When an a-Ba₀.₉Hf₀.₁O₁.₁/InAlAs₂ stack is calculated with r²SCAN with hybrid band edges (remark: a learned potential made the glass; this method failed its lab check), the conduction-edge offset (barrier for electrons) is 1.014 eV and the valence-edge offset (barrier for holes) is 1.727 eV.
When cubic ZnTe(110) deposited on t-HfO₂(100) is calculated with r²SCAN+rVV10 with HSE06 band edges, the valence band lineup (ZnTe measured from HfO₂) is 2.89 eV and the conduction band lineup (ZnTe measured from HfO₂) is -1.38 eV.
When antimonene on HfS2 is calculated with r²SCAN+rVV10 with HSE06 band edges (remark: unreliable, as it has next to no gap; this method failed a lab check: barrier for holes), the valence band lineup (HfS₂ measured from antimonene) is -1.822 eV.
We ran dielectric-dependent PBE0 on an a-Al₀.₆Zr₀.₄O₁.₇/monolayer MoSe₂ stack (remark: a learned potential made the glass; this method failed its lab check) and found that its calculated E_g (insulator) is 6.637 eV.
We ran r²SCAN+rVV10 on a film of L12-ordered CuAu₃(110) on orthorhombic perovskite YScO₃(001) (remark: this method failed a lab check: work of separation) and found that its work of separation is 1.62 J m-2.
We ran r2SCAN on PtGe2 on GaAs(110) and found that its areal energy density of the interface is 0.65 J m-2.
When an a-Nb₀.₉Mg₀.₁O₂.₃₅/GaN stack is calculated with r²SCAN with hybrid band edges (remark: a learned potential made the glass), the valence-edge offset (barrier for holes) is 1.209 eV.
When R-3m B6P(01-12) on Pca21 ZrO2(210) is calculated with r²SCAN+rVV10 with HSE06 band edges, the valence band lineup (B₆P measured from ZrO₂) is 2.95 eV and the conduction band lineup (B₆P measured from ZrO₂) is 0.65 eV.
When a film of monoclinic NbTe₂(201̄) on rutile-type RuO₂(100) is calculated with r²SCAN+rVV10, the work of separation is 0.34 J m-2, the shortest distance across the interface is 2.79 Å and the contact potential difference Φ(NbTe₂) − Φ(RuO₂) is -0.83 eV.
We ran dielectric-dependent PBE0 on an a-Al₀.₈La₀.₂O₁.₅/4H-SiC stack (remark: a learned potential made the glass) and found that its calculated E_g (insulator) is 6.725 eV.
We ran r²SCAN+rVV10 on a film of orthorhombic BaCu₂S₂(100) on chalcopyrite MgGeP₂(110) and found that its work of separation is 1.42 J m-2, its shortest distance across the interface is 2.21 Å and its dipole potential step across the interface is 0.23 eV.
We ran r2SCAN on the V₂AlC/H-terminated diamond(100) interface and found that its areal energy density of the interface is 2.31 J m-2.
When the interface between Pt(111) and wolframite-type InTaO₄(1̄11) is calculated with r²SCAN+rVV10 (remark: this method failed a lab check: a work of adhesion's change between two substrates), the work of separation is 1.32 J m-2, the work of adhesion (capped at twice the metal surface energy) is 1.32 J m-2 and the equilibrium contact angle is 112 degrees.
When the Hg₀.₄₃₇₅Cd₀.₅₆₂₅S/Zn₀.₃₇₅Mg₀.₆₂₅Se interface (substrate: InP(001)) is calculated with HSE06 with spin–orbit coupling, the conduction band lineup (Zn₀.₃₇₅Mg₀.₆₂₅Se measured from Hg₀.₄₃₇₅Cd₀.₅₆₂₅S) is 1.450 eV, the valence band lineup (Hg₀.₄₃₇₅Cd₀.₅₆₂₅S measured from Zn₀.₃₇₅Mg₀.₆₂₅Se) is 0.191 eV, the calculated band gap E_g of Hg₀.₄₃₇₅Cd₀.₅₆₂₅S is 1.268 eV and the calculated band gap E_g of Zn₀.₃₇₅Mg₀.₆₂₅Se is 2.909 eV.
When a-SiO₂/largely crystalline HfO₂ with a layer of (Eu,Zr)O_x, Eu:Zr = 50:50 is calculated with r²SCAN with HSE06's opening (remark: a learned potential made the glass; 4f levels left out), the calculated electronic band gap of the slab model is 5.097 eV.
We ran r²SCAN with HSE06 band edges on the PdCu/Ge(100) interface (remark: this method failed its lab check) and found that its n-SBH is 0.60 eV and its p-SBH is 0.05 eV.
We ran r2SCAN on the PdH/O-terminated diamond(111) interface and found that its areal energy density of the interface is -3.77 J m-2.
When R-3m YOF(0001) on Cmcm InVO4(010) is calculated with r²SCAN+rVV10 with HSE06 band edges, the valence band lineup (YOF measured from InVO₄) is 1.69 eV and the conduction band lineup (YOF measured from InVO₄) is 3.70 eV.
We ran r²SCAN+rVV10 on a film of tetragonal Bi₂O₂Te(112) on hexagonal InGaO₃(0001) and found that its work of separation is 0.71 J m-2, its shortest distance across the interface is 2.23 Å and its dipole potential step across the interface is 0.21 eV.
When a film of hexagonal YSi₂(101̄1) on monoclinic Cu₆Sn₅(110) is calculated with r²SCAN+rVV10, the work of separation is 1.64 J m-2, the shortest distance across the interface is 2.28 Å and the contact potential difference Φ(YSi₂) − Φ(Cu₆Sn₅) is -0.22 eV.
We ran r²SCAN+rVV10 on a film of tetragonal InGaSb₂(100) [zincblende (110)] on cubic ScNiBi(110) and found that its work of separation is 1.86 J m-2, its shortest distance across the interface is 2.52 Å and its dipole potential step across the interface is 0.16 eV.
When a film of ε-Cu₁₅Si₄(100) on trigonal CaIr₂P₂(101̄0) is calculated with r²SCAN+rVV10 (remark: this method failed a lab check: work of separation), the work of separation is 2.34 J m-2.
When the monolayer SnS/Nb₂CS₂ interface is calculated with r²SCAN+rVV10 with HSE06 band edges (remark: this method failed a lab check: a barrier's change between two contacts, against spectra), the n-SBH is 1.863 eV and the p-SBH is 0.275 eV.
When a MoSi₂N₄/GeI₂ van der Waals heterostructure is calculated with r²SCAN+rVV10, the E_b is 14.04 meV/Å², the vdW gap width is 3.47 Å and the interlayer dipole step is -0.076 eV.
When a film of cubic PtP₂(100) on cubic SiGe(110) is calculated with r²SCAN+rVV10, the work of separation is 2.44 J m-2, the shortest distance across the interface is 2.31 Å and the dipole potential step across the interface is 0.50 eV.
We ran r²SCAN+rVV10 with HSE06 band edges on the interface between Rh(001) and TiO2-ended cubic perovskite-type SrTiO₃(001) and found that its n-SBH is 0.78 eV.
We ran r2SCAN on the Li/c-BN(001) interface and found that its areal energy density of the interface is 2.54 J m-2.
We ran r²SCAN+rVV10 with HSE06 band edges on the monolayer GeS/W(111) interface (remark: the sheet didn't stay whole; this method failed a lab check: a barrier's change between two contacts, against spectra) and found that its n-SBH is 1.163 eV and its p-SBH is 1.237 eV.
When a film of crystalline Ag on a-Al₂O₃, with 7 O/nm² at the interface is calculated with r2SCAN (remark: a learned potential made the glass), the vacuum work function of the separated metal slab is 4.930 eV and the unrelaxed W_sep is 2.907 J m-2.
We ran r²SCAN+rVV10 with HSE06 band edges on C2/m As2Te3(001) on P63/mmc GaS(0001) and found that its valence band lineup (As₂Te₃ measured from GaS) is 1.21 eV and its conduction band lineup (As₂Te₃ measured from GaS) is -0.40 eV.
We ran r2SCAN on the Pt₃Sn/Ge(100) interface and found that its areal energy density of the interface is -0.12 J m-2.
We ran r²SCAN+rVV10 on the monolayer WSi₂N₄/NbS₂ interface and found that its unrelaxed work of adhesion is 0.342 J m-2, its height of the monolayer above the substrate surface is 3.295 Å, its contact work function is 6.281 eV and its vacuum level shift on adding the 2D layer is -1.062 eV.